Calculated properties

| compound | space group | method | electrons per atom (filled shells, Ba 5p) | band centre from the valence band top (filled shells, Ba 5p) [eV] | electrons per atom (filled shells, Ge 4s) | band centre from the valence band top (filled shells, Ge 4s) [eV] | electrons per atom (filled shells, Ge 4p) | electrons per atom (filled shells, S 3p) |
|---|---|---|---|---|---|---|---|---|
| Ba₂GeS₄ | Pnma | r2SCAN+rVV10 | 6.0 | -12.11 | 1.1 | -10.11 | 2.3 | 5.0 |